Computed values

With BEEF-vdW, we obtain for the (100) surface of Mg2ZnN2 (space group C2/m) (13.9 Å film) an ionization potential of 4.4 eV.
Calculations on Ba1 Sr1 Te2 (10$\bar{1}$0) (space group R$\bar{3}$m) (8.3-Å-thick slab) with DFT (r2SCAN) yield an ionization potential of 4.1 eV.
Calculations on Al1 In2 P3 (010) (space group Cm) (18.3-Å-thick slab) with hybrid DFT (HSE06) yield an ionization potential of 5.8 eV.
With DFT-PBEsol, we obtain for strontium nickelate (10$\bar{1}$0) (space group P6$_3$mc) (9.3-Å-thick slab) an ionization potential of 4.1 eV.
Calculations on a neutral Vac$_{Te}$ center in a sheet of In2 S1 Te1 (supercell of 36 atoms) with DFT (LDA) (remark: doubtful) yield an ionization potential of 6.0 eV.
With DFT (r2SCAN), we obtain for the (010) surface of Al2GaPAs2 (space group Imm2) (11.9 Å film) an ionization potential of 5.5 eV.
With r2SCAN+D4, we obtain for the (11-20) surface of LiO (space group P-6m2) (9.3 Å film) an ionization potential of 4.1 eV.
Calculations on a thin film exposing the (110) face of aluminum selenide (about 7 Å thick, with sulfur in place of the outermost selenium) with DFT-PBEsol yield an ionization potential of 6.4 eV.
Calculations on H6 Mg2 Ru1 (111) (space group Fm$\bar{3}$m) (7.6-Å-thick slab) with DFT-PBEsol yield an ionization potential of 5.3 eV.
Calculations on H4 K1 Mg1 Rb1 (100) (space group I4mm) (4.1-Å-thick slab) with DFT-PBEsol yield an ionization potential of 3.6 eV.
With r2SCAN+rVV10, we obtain for silicon (001) (space group C2/m) (slab thickness 12.5 Å, H-passivated) an ionization potential of 4.6 eV.
Calculations on Ca1 Cu2 S2 (11$\bar{2}$0) (space group P$\bar{3}$m1) (11.5-Å-thick slab) with hybrid DFT (HSE06) yield an ionization potential of 4.6 eV.